Simulation summary

Q: What does LAK on r2SCAN geometries give for a Zn atom (bonded to 4 O at 1.93 to 2.07 Å) in amorphous In-Zn oxide (In:Zn = 1:1) (defect-free, quenched sample 3) (remark: such values missed their lab check; a learned potential made the glass)?
A: The ⁶⁷Zn C_Q is 15.6 MHz.

Task: estimate the transition-state theory with Eckart tunneling on r2SCAN-D4//ωB97X-D3(BJ) result for the gas-phase oxidative-addition pathway from RhCl(PF3) + H2O to RhH(OH)Cl(PF3) (remark: the same calculation in ωB97M-V missed its lab check on rates; needs a change of spin, so may be far slower; may be far slower at low pressure).
Answer: decadic logarithm of the infinite-pressure rate coefficient in cm³ s⁻¹ molecule⁻¹ for the singlet route at 100 °C -11.5, decadic logarithm of the infinite-pressure rate coefficient in cm³ s⁻¹ molecule⁻¹ for the singlet route at 200 °C -11.9, decadic logarithm of the infinite-pressure rate coefficient in cm³ s⁻¹ molecule⁻¹ for the singlet route at 300 °C -12.2 and decadic logarithm of the infinite-pressure rate coefficient in cm³ s⁻¹ molecule⁻¹ for the singlet route at 400 °C -12.3

Task: estimate the DD-r2SCAN result for a Ru atom occupying an Al lattice site in wurtzite AlN (net spin 1 μB at charge 0 and 2 μB at charge -1) (remark: the spin is unsure; such values missed their lab check).
Answer: PL band width W(0 K) for electron capture by the 0 state 0.59 eV and full width at half maximum of the emission band at 0 K for hole capture at charge -1 0.57 eV

Q: What does transition-state theory on optB88-vdW//r2SCAN+rVV10 give for the reaction Ru(dmpd)2 → C14H21Ru* + H* (by C-H scission; Ru(dmpd)2 = bis(2,4-dimethylpentadienyl)ruthenium) on Ru (0001), bare (1.01 nm² cell, gas at 10 Pa) (remark: r2SCAN+rVV10 missed its lab check on sticking probabilities; crowded by its periodic images; the adsorbed molecule has a nearly broken bond)?
A: The lg(r<sub>net</sub> / s⁻¹) per site, competing pathways excluded, T = 150 °C is 4.2, the lg(r<sub>net</sub> / s⁻¹) per site, competing pathways excluded, T = 250 °C is 4.1, the lg(r<sub>net</sub> / s⁻¹) per site, competing pathways excluded, T = 350 °C is 4.1 and the lg(r<sub>net</sub> / s⁻¹) per site, competing pathways excluded, T = 450 °C is 4.1.

Q: What does r²SCAN give for a defect pair of a Si atom occupying a Ga lattice site and a C atom occupying an O lattice site in monoclinic Ga<sub>2</sub>O<sub>3</sub> (charge -1, on the O site with 4 Ga at 1.87 to 2.07 Å and the Ga site with 4 O at 1.84 to 1.87 Å, atom: C with 1 Si at 1.76 Å and 3 Ga at 1.95 to 2.00 Å, part of the defect)?
A: The net Bader charge on C in the ground state is -1.99 e.

Task: estimate the r2SCAN+rVV10 result for WCl5 adsorbed on a full inhibitor layer of acetylacetone (enol) (bound by Hacac + OH* → C5H7O2* + H2O; 3.6 per nm²), less one molecule per cell, on amorphous Al<sub>2</sub>O<sub>3</sub> surface with an OH density of 7.2 nm⁻² (1.11 nm² cell) (remark: not checked against measurements; one patch of a glass that a learned potential made; the slab has a lower form).
Answer: non-dissociative adsorption energy (negative if bound) -1.31 eV

Task: estimate the CCSD(T)//ωB97X-D3(BJ) result for the gas-phase dissociative ionization e⁻ + GeMe2F2 → GeMeF2 + CH3⁺ + 2 e⁻ (remark: not checked against measurements).
Answer: thermodynamic energy threshold E<sub>thr</sub> at 0 K 13.39 eV

Q: What does HSE06 on r2SCAN geometries give for an O atom (bonded to 3 In at 2.04 to 2.11 Å) in amorphous InGaZnO_x (In/Ga/Zn molar ratio 2/1/1) (defect-free, quenched sample 6) (remark: such values missed their lab check; a learned potential made the glass)?
A: The electric quadrupole coupling constant C_Q of the O-17 nucleus is 5.36 MHz.

Task: estimate the ωB97M-V//ωB97X-D3(BJ) result for the unimolecular decomposition of BBrI<sub>2</sub>(g) to BI<sub>2</sub>(g) and Br(g) (remark: not checked against measurements).
Answer: bond dissociation energy (BDE) at 0 K 4.19 eV

Q: What does HSE give for a substitutional Fe impurity in diamond-cubic Ge (net spin 5 μB at charge -1 and 4 μB at charge -2)?
A: The mass-weighted structural difference ΔQ = (Σ m<sub>i</sub> ΔR_i²)^½ between charge states -1 and -2 is 0.92 amu^½ Å and the largest atomic displacement between the -1 and -2 charge states is 0.02 Å.

Task: estimate the PBE0-D3(BJ)//ωB97X-D3(BJ) result for the gas-phase ion-pair formation e⁻ + Nb(NtBu)H2 → NbH2⁻ + NtBu⁺ (rearranged) + e⁻ (remark: not checked against measurements; the double hybrid and the other functionals disagree).
Answer: thermodynamic energy threshold E<sub>thr</sub> at 0 K 10.36 eV

Task: estimate the HSE result for the monoclinic P21/c phase of ZrO<sub>2</sub> with 6.25 cat.% Sn and an uncompensated O-vacancy site fraction of 3.12% (stress-free, one quasi-random Zr30Sn2O62 cell) (remark: not checked against measurements).
Answer: shortest axis of the pseudocubic unit cell 5.126 Å, intermediate pseudocubic lattice parameter 5.210 Å and longest pseudocubic lattice constant 5.326 Å

Q: What does HSE06-D3//r2SCAN+rVV10 give for ZrCl<sub>4</sub> on a Si(100)-(2×1) slab whose dimers each hold one NH<sub>2</sub> and one H, with all NH<sub>2</sub> on the same side of the row (coverage 0.85 per nm², intact) (remark: not checked against measurements)?
A: The energy of adsorption, negative when adsorption is favorable is -1.98 eV.

Q: What does harmonic transition-state theory on r2SCAN+rVV10//rev-vdW-DF2 give for the reaction CH* → C* + H* on Si-terminated C54-TiSi2(111) (remark: the same calculation in rev-vdW-DF2 missed its lab check on barriers; the surface itself rearranges)?
A: The log10(k<sub>rev</sub>/s⁻¹) at 300 °C, per site at unit coverages is 4.3.

Task: estimate the PBEsol ΔSCF on r2SCAN+rVV10 geometries result for a surface Hf atom (bonded to 6 O, and to Cl of the adsorbate; 1.8 Å below the adsorbate-free surface's top heavy atom; one of 3 alike) beside reacted ZrCl4 (split into Cl3Zr (on Hf and O) and Cl (on Hf)) on HfO<sub>2</sub>(-111) (monoclinic, hydroxylated, 2.3 terminal OH nm⁻² + 2.3 bridging OH nm⁻²) (coverage 0.76 per nm²) (remark: its lab check passed, but had no case like this; other products may be lower; less sure for a transition metal in a compound).
Answer: Hf 4f7/2 binding energy shift relative to the substrate peak 0.08 eV

Task: estimate the LDA on r2SCAN+rVV10 geometries result for the (11-20) 180° domain wall in wurtzite Al<sub>0.917</sub>Sc<sub>0.042</sub>Y<sub>0.042</sub>N (the armchair inversion boundary, one random arrangement of 240 sites) (remark: not checked against measurements).
Answer: domain wall energy 259 mJ/m² and average domain wall migration barrier per unit area for a one-step advance of a flat wall 268 mJ/m²

Q: What does transition-state theory on r2SCAN+rVV10 give for the reaction [C11H19O2]* + Mo(CO)6 → [C11H19O2]Mo(CO)5* + CO at a full inhibitor layer of 2,2,6,6-tetramethyl-3,5-heptanedione (enol) (bound by Hthd + OH* → C11H19O2* + H2O; 1.4 per nm²), less one molecule per cell, on amorphous SiO<sub>2</sub> surface with an OH density of 4.1 nm⁻² (1.45 nm² cell, gas at 10 Pa) (remark: not checked against measurements; from a constrained structure, not a true saddle; one patch of a glass that a learned potential made; other bonds change too; the slab has a lower form; with estimated vibrations)?
A: The lg(r<sub>net</sub> / s⁻¹) per site, competing pathways excluded, T = 150 °C is -23.2, the lg(r<sub>net</sub> / s⁻¹) per site, competing pathways excluded, T = 250 °C is -18.8 and the lg(r<sub>net</sub> / s⁻¹) per site, competing pathways excluded, T = 350 °C is -15.9.

Task: estimate the r²SCAN result for the Σ5 (670)/(9-20)[001] asymmetric tilt grain boundary in fcc Al.
Answer: largest interstitial void radius, measured to the nearest nucleus 2.32 Å

Task: estimate the r2SCAN-D4/SMD//B3LYP-D4 with no outer waters result for the aqueous conversion of [Ru(SO4)2(H2O)4]⁻ (octahedral, doublet, ligand bound by 2 sulfuryl O) to [Ru(SO4)2(H2O)3]⁻ (octahedral, doublet, ligand bound by 3 sulfuryl O) (balanced by liquid water; ligand, in any protonation state: sulfate) (remark: not checked against measurements).
Answer: standard Gibbs energy change at 25 °C 20.3 kJ mol⁻¹

Task: estimate the scalar-relativistic LDA result for the isolated neutral Xe–Ta diatomic system (lowest electronic state found, relative to the separate atoms) (remark: not checked against measurements; lacks spin-orbit coupling, which matters here).
Answer: V(r = 1.2 Å) 135.7 eV, V(r = 1.3 Å) 92.37 eV, V(r = 1.4 Å) 63.08 eV, V(r = 1.5 Å) 42.81 eV, V(r = 1.6 Å) 28.94 eV and V(r = 1.8 Å) 13.11 eV

Q: What does r2SCAN+rVV10//rev-vdW-DF2 give for C5H5 adsorbed on the Al/Ni-terminated NiAl(110) surface (1.64 nm² cell) (remark: not checked against measurements; lies above a mixture of thinner and denser layers in rev-vdW-DF2)?
A: The mean formation energy per adsorbate at 3.7 per nm², against CH<sub>4</sub>(g) and H<sub>2</sub>(g) is 6.40 eV.

Task: estimate the r2SCAN+rVV10 with HSE06 band edges result for Mg on As's site in monoclinic As2Se3 (space group P21/c) (on the 4e site with 3 Se neighbours at a mean 2.42 Å, in the growth that favours it most, with chemical potentials relative to the elements of -2.88 eV for Mg and -0.24 eV for As) (remark: not checked against measurements).
Answer: formation energy in the +3 charge state with the Fermi level at the valence band maximum 0.76 eV, formation energy in the +2 charge state with the Fermi level at the valence band maximum 0.99 eV, formation energy in the +1 charge state with the Fermi level at the valence band maximum 0.99 eV, formation energy in the -1 charge state with the Fermi level at the valence band maximum 2.08 eV and formation energy for E<sub>F</sub> in the middle of the band gap 1.08 eV

Q: What does binary-encounter-Bethe (BEB) theory on Hartree-Fock orbitals with an ωB97M-V threshold give for gaseous Si3Cl8 (name: octachlorotrisilane)?
A: The peak electron-impact TICS is 30.4 Å².

Q: What does rev-vdW-DF2 give for the reaction H2O* + Cl* → HCl* + OH* on Si-terminated MnP-type RhSi(011) (axes b < a < c) (remark: this method missed its lab check; a lower minimum lies just before the saddle; the top lies below the separated reactants or products)?
A: The activation barrier with respect to the separately adsorbed reactants is 0.42 eV.

Q: What does r²SCAN give for an In atom (neighbours O at 2.10, 2.15, 2.21, 2.26 and 2.29 Å; H at 1.85 Å; nearest metal In at 3.07 Å; 1.85 Å from the defect) at interstitial H (charge -1; as H on metal; nearest metals In at 1.8 Å, In at 1.9 Å, In at 2.6 Å, Zn at 3.2 Å and In at 3.6 Å) in amorphous InGaZnO<sub>4</sub> generated with a cooling rate of 270 K/ps (remark: not checked against measurements; a learned potential made the glass; usually not the lowest form at this charge; without the cell's charged background, about 0.2 eV higher per unit of positive charge; with the core hole its sign may differ)?
A: The initial-state In 1s core-level shift (CLS) from the mean In binding energy in the defect-free film is 0.33 eV and the initial-state In 1s core-level shift (CLS) from the same atom's binding energy in the pristine structure is -0.15 eV.

Task: estimate the r2SCAN on r2SCAN+rVV10 geometries result for a (0001) slab in vacuum with 3 cation layers cleaved from bulk wurtzite GaN (space group P6_3mc) (2×2 cell, with 3 × (F⁻ added on the positive face and H⁺ added on the negative face) per 35 Å² cell) (remark: not checked against measurements; sensitive to the arrangement of H).
Answer: vacuum level difference between the polar faces (positive minus negative) 3.14 eV

Task: estimate the B2GP-PLYP-D3(BJ)//ωB97X-D3(BJ) result for the gas-phase dissociative ionization e⁻ + Co(acac)3 → Co(acac)2 + acac⁺ (rearranged) + 2 e⁻ (acac: acetylacetonato) (remark: not checked against measurements).
Answer: thermodynamic energy threshold E<sub>thr</sub> at 0 K 9.93 eV

Q: What does scalar-relativistic LDA give for the isolated neutral Cr–Os diatomic system (lowest electronic state found, relative to the separate atoms) (remark: not checked against measurements; lacks spin-orbit coupling, which matters here)?
A: The V(r = 1 Å) is 124.9 eV, the V(r = 1.1 Å) is 71.39 eV, the V(r = 1.2 Å) is 39.11 eV, the V(r = 1.3 Å) is 19.67 eV, the V(r = 1.4 Å) is 8.142 eV and the V(r = 1.5 Å) is 1.711 eV.

Q: What does PBEsol on rescaled r2SCAN geometries give for a freestanding 0.99 nm (110) film of CuAl<sub>2</sub> intermetallic (space group I4/mcm) (9 atomic layers, both faces Al-terminated and cut 1.35 Å above the next Al layer, with 4.9 O atoms/nm² adsorbed in an ordered layer on the top face) (remark: not checked against measurements)?
A: The [E(slab + n O) − E(slab) − (n/2) E(O<sub>2</sub>)]/n without ZPE is -4.01 eV.

Q: What does LDA give for an antiparallel bilayer of MoSi2N4 in AbBcBbA CbBaBbC stacking (sites lettered from the bottom, anions in capitals) (remark: not checked against measurements)?
A: The energy relative to AbBcBbA BaAcAaB stacking is 38.86 meV per unit cell, the vertical separation between the closest atomic planes of neighboring layers is 3.176 Å, the wavenumber of the rigid-layer shear mode is 6.8 cm-1 and the rigid-layer LBM frequency is 23.7 cm-1.

Q: What does RPBE on rescaled r2SCAN geometries give for a neutral N vacancy in tungsten nitride (WN) (space group Pm-3m) (removed N referred to the pure element) (remark: not checked against measurements)?
A: The energy of formation is 2.4 eV.

Q: What does HSE06 on r2SCAN geometries give for an In atom (bonded to 5 O at 2.09 to 2.25 Å) in amorphous InGaZnO_x (In/Ga/Zn molar ratio 3/1/1) (defect-free, quenched sample 3) (remark: such values missed their lab check, which had only other elements; a learned potential made the glass)?
A: The ¹¹⁵In NQCC (C_Q) is -203 MHz.